Computed values

Si: silicon with 1 B, 1 O and 1 H added, and 2 Si removed, structure 0cd6e2 / PBEsol / energy from the start 0.57 eV